Simulation summary

crystal; case; method; remark; result
Al₂O₃(0001) (α phase, clean surface); Si atom (bonded to 3 C and Cl) of intact adsorbed SiMe3Cl, adsorbate coverage of 0.73 per nm²; HSE06 ΔSCF on r2SCAN+rVV10 geometries; "its lab check passed, but had no case like this; at best metastable, as a reacted form is lower"; Si 2p3/2 core-electron binding energy (CEBE) from the adsorbate-free substrate's vacuum level on a scale anchored to one measured line 107.09 eV
bare Rh(111); "Si atom (in C4H13NSi2; bonded to N and 3 C) of reacted SiMe3(NHSiMe3) (split into C4H13NSi2 (on Rh) and 2 × CH3 (on Rh)), coverage 1.01 per nm²"; r2SCAN ΔSCF on r2SCAN+rVV10 geometries; "its lab check passed, but had no case like this; other products may be lower; the hole is probably overscreened in this small cell"; Si 2p3/2 core-electron binding energy (CEBE) from EF on a scale anchored to one measured line 100.94 eV
amorphous SiO₂ bearing 4.1 silicon-bound CH₃ groups per square nanometer; "surface Si atom (bonded to 2 O and C, and to O of the adsorbate; 1.9 Å below the adsorbate-free surface's top heavy atom) beside reacted OH (bonded to the surface, from which CH3 came loose), adsorbate coverage of 0.69 per nm²"; PBEsol ΔSCF on r2SCAN+rVV10 geometries; "its lab check passed, but had no case like this; one small patch, and a learned potential made the glass; other products may be lower"; "Si 2p3/2 core-electron binding energy (CEBE) from the adsorbate-free substrate's vacuum level on a scale anchored to one measured line 107.29 eV; EB(Si 2p3/2) − EB(substrate Si 2p3/2) -0.55 eV"
clean Cu(111); Si atom (bonded to 3 O and C) of intact adsorbed Si(nPr)(OMe)3, adsorbate coverage of 0.67 per nm²; PBEsol ΔSCF on r2SCAN+rVV10 geometries; its lab check passed, but had no case like this; Si 2p3/2 core-electron binding energy (CEBE) from EF on a scale anchored to one measured line 102.15 eV
NH₂- and NH-covered beta-phase Si₃N₄(0001) (6.0 and 6.0 per nm², respectively); "Si atom (in C4H12NSi; bonded to 2 H and N, and to N of the surface) of the adsorbed product of the step N-H* + SiH2(NHtBu)2 → N-SiH2(NHtBu)* + tBuNH2, adsorbate coverage of 0.67 per nm²"; r2SCAN ΔSCF on r2SCAN+rVV10 geometries; "its lab check passed, but had no case like this; the product may have lower forms"; "Si 2p3/2 core-electron binding energy (CEBE) from the adsorbate-free substrate's vacuum level on a scale anchored to one measured line 105.12 eV; EB(Si 2p3/2) − EB(substrate Si 2p3/2) 0.45 eV; initial-state contribution to the Si 2p3/2 core-level shift relative to the substrate peak -0.03 eV; final-state (screening) contribution to the Si 2p3/2 binding energy shift from the substrate line 0.48 eV"
bare Pnma-NiSi(010) (shortest cell edge along b); "surface Si atom (bonded to 4 Ni and Si, and to O of the adsorbate; 0.1 Å above the adsorbate-free surface's top heavy atom) beside intact adsorbed HCOOH, adsorbate coverage of 0.89 per nm²"; PBEsol ΔSCF on r2SCAN+rVV10 geometries; "its lab check passed, but had no case like this; the thin slab distorts; the surface is metastable, as it has a lower form"; "Si 2p3/2 core-electron binding energy (CEBE) from EF on a scale anchored to one measured line 100.03 eV; EB(Si 2p3/2) − EB(substrate Si 2p3/2) 0.27 eV"
half-monolayer (2×1) phase of O in triply coordinated sites on Mo(110); Si atom (bonded to 2 H, and to 3 Mo of the surface) of intact adsorbed Si2H6, adsorbate coverage of 0.89 per nm²; PBEsol ΔSCF on r2SCAN+rVV10 geometries; "its lab check passed, but had no case like this; partly dissociated, with a bond stretched by over 18%"; Si 2p3/2 core-electron binding energy (CEBE) from EF on a scale anchored to one measured line 99.49 eV
hydroxylated monoclinic HfO2(-111), with 2.3 terminal OH and 2.3 bridging OH per nm²; Si atom (bonded to H and 3 N) of intact adsorbed SiH(NMe2)3, coverage 0.76 per nm²; PBEsol ΔSCF on r2SCAN+rVV10 geometries; its lab check passed, but had no case like this; Si 2p3/2 core-electron binding energy (CEBE) from the adsorbate-free substrate's vacuum level on a scale anchored to one measured line 106.42 eV
Si(111) slab with every first-layer Si singly terminated by H; "surface Si atom (bonded to H and 3 Si; 0.9 Å below the adsorbate-free surface's top heavy atom) beside reacted F2 (split into 2 × F (on Si)), adsorbate coverage of 0.87 per nm²"; r2SCAN ΔSCF on r2SCAN+rVV10 geometries; other products may be lower; "Si 2p3/2 core-electron binding energy (CEBE) from the adsorbate-free substrate's vacuum level on a scale anchored to one measured line 104.06 eV; EB(Si 2p3/2) − EB(substrate Si 2p3/2) 0.07 eV; initial-state contribution to the Si 2p3/2 core-level shift relative to the substrate peak -0.13 eV; final-state (screening) contribution to the Si 2p3/2 binding energy shift from the substrate line 0.20 eV"
InGaZnO₄ (amorphous, bare surface); "Si atom (in Cl5Si2; bonded to 3 Cl and Si) of reacted Si2Cl6 (split into Cl5Si2 (on O and Zn) and Cl (on Ga)), adsorbate coverage of 0.86 per nm²"; PBEsol ΔSCF on r2SCAN+rVV10 geometries; "its lab check passed, but had no case like this; one small patch, and a learned potential made the glass; other products may be lower"; Si 2p3/2 core-electron binding energy (CEBE) from the adsorbate-free substrate's vacuum level on a scale anchored to one measured line 108.65 eV
bare CoSi2(111), ending in a Si-Co-Si trilayer; "surface Si atom (bonded to 3 Co and 2 Si, and to B of the adsorbate; level with the adsorbate-free surface's top heavy atom) beside reacted B2H6 (split into B2H5 (on Co and Si) and H (on Co)), coverage 0.91 per nm²"; PBEsol ΔSCF on r2SCAN+rVV10 geometries; "its lab check passed, but had no case like this; other products may be lower"; "Si 2p3/2 core-electron binding energy (CEBE) from EF on a scale anchored to one measured line 99.08 eV; EB(Si 2p3/2) − EB(substrate Si 2p3/2) -0.50 eV"
hydrogen-terminated 4H-SiC(0001) with a single Si–H bond on every outermost Si atom; "surface Si atom (bonded to 3 C, and to O of the adsorbate; level with the adsorbate-free surface's top heavy atom) beside reacted atomic O (turned into OH (with H from the slab, on Si)), adsorbate coverage of 1.02 per nm²"; r2SCAN ΔSCF on r2SCAN+rVV10 geometries; other products may be lower; "Si 2p3/2 core-electron binding energy (CEBE) from the adsorbate-free substrate's vacuum level on a scale anchored to one measured line 106.03 eV; EB(Si 2p3/2) − EB(substrate Si 2p3/2) 0.40 eV; initial-state contribution to the Si 2p3/2 core-level shift relative to the substrate peak 0.01 eV; final-state (screening) contribution to the Si 2p3/2 binding energy shift from the substrate line 0.39 eV"
clean (100) facet of the cubic polymorph of TaN (distorted structure); "Si atom (in H4NSi2; bonded to 3 H and N) of reacted trisilylamine (split into SiH2 (on N and Ta), 3 × H (on Ta) and H4NSi2 (on N and Ta)), adsorbate coverage of 0.65 per nm²"; r2SCAN ΔSCF on r2SCAN+rVV10 geometries; "its lab check passed, but had no case like this; the thin slab distorts; the surface is metastable, as it has a lower form; the slab is probably too thin, so it may be 0.4 eV off; other products may be lower"; Si 2p3/2 core-electron binding energy (CEBE) from EF on a scale anchored to one measured line 101.45 eV
clean Ru(0001); "Si atom (in Cl2Si; bonded to 2 Cl, and to 3 Ru of the surface) of reacted SiH2Cl2 (split into Cl2Si (on Ru) and 2 × H (on Ru)), adsorbate coverage of 0.99 per nm²"; RPBE ΔSCF on r2SCAN+rVV10 geometries; "its lab check passed, but had no case like this; other products may be lower"; Si 2p3/2 core-electron binding energy (CEBE) from EF on a scale anchored to one measured line 100.20 eV
Si0.5Ge0.5(100)-(2×1), with one H on each dimer atom; "surface Si atom (bonded to H and Ge, and to 2 O of the adsorbate; 0.9 Å above the adsorbate-free surface's top heavy atom) beside reacted RuO4 (split into O3Ru (on Ge and Si) and O (on Si)), coverage 0.82 per nm²"; PBEsol ΔSCF on r2SCAN+rVV10 geometries; "its lab check passed, but had no case like this; one random arrangement of the alloy; other products may be lower"; "Si 2p3/2 core-electron binding energy (CEBE) from the adsorbate-free substrate's vacuum level on a scale anchored to one measured line 105.48 eV; EB(Si 2p3/2) − EB(substrate Si 2p3/2) 1.39 eV"
TiN(100) (clean surface); Si atom (bonded to N and 3 C) of intact adsorbed trimethyl(pyrrolidino)silane, adsorbate coverage of 0.86 per nm²; PBEsol ΔSCF on r2SCAN+rVV10 geometries; "its lab check passed, but had no case like this; the hole is probably overscreened in this small cell"; Si 2p3/2 core-electron binding energy (CEBE) from EF on a scale anchored to one measured line 102.28 eV
clean C54-TiSi₂(001); "surface Si atom (bonded to Si and 4 Ti, and to P of the adsorbate; 0.1 Å above the adsorbate-free surface's top heavy atom) beside reacted PH3 (split into PH2 (on Si and Ti) and H (on Si and Ti)), adsorbate coverage of 0.64 per nm²"; r2SCAN ΔSCF on r2SCAN+rVV10 geometries; "its lab check passed, but had no case like this; the thin slab distorts; the surface is metastable, as it has a lower form; other products may be lower"; "Si 2p3/2 core-electron binding energy (CEBE) from EF on a scale anchored to one measured line 99.38 eV; EB(Si 2p3/2) − EB(substrate Si 2p3/2) 0.40 eV; initial-state contribution to the Si 2p3/2 core-level shift relative to the substrate peak 0.46 eV; final-state (screening) contribution to the Si 2p3/2 binding energy shift from the substrate line -0.06 eV"